1. Ti3MnB4 (space group Pm): r²SCAN shear modulus 192 GPa, Young's modulus 432 GPa
2. tetragonal Sc2CdH2 (space group I4/mmm, tetragonal): r²SCAN shear modulus 53 GPa, Young's modulus 130 GPa
3. monoclinic Al2Se2S (space group Cc, monoclinic): r²SCAN shear modulus 24 GPa, Young's modulus 57 GPa
4. NiAs-type NiTe, ISPIN = 1: r²SCAN shear modulus 32.3 GPa, Young's modulus 88.1 GPa
5. rhombohedral Li4Pt3Si (space group R32, rhombohedral): r²SCAN shear modulus 39.3 GPa, Young's modulus 104 GPa
6. hexagonal MgTi5Ga3 (space group P63/mcm, hexagonal): r²SCAN shear modulus 73 GPa, Young's modulus 181 GPa
7. tetragonal TiTaC2 (space group P4/mmm, tetragonal): r²SCAN shear modulus 229 GPa, Young's modulus 549 GPa
8. rhombohedral ScI3 (space group R-3, rhombohedral): r2SCAN+rVV10 shear modulus 10 GPa, Young's modulus 24 GPa
9. CaCu3Sn4O12 (space group Im-3): r2SCAN+U+rVV10 shear modulus 98 GPa, Young's modulus 253 GPa
10. Mg8ZnN6 (space group P63/mcm): r²SCAN shear modulus 79 GPa, Young's modulus 194 GPa
11. rhombohedral YGa3S6 (space group R-3, rhombohedral): r²SCAN shear modulus 34 GPa, Young's modulus 88 GPa
12. SbO2 (space group Pna21): r²SCAN shear modulus 73 GPa, Young's modulus 178 GPa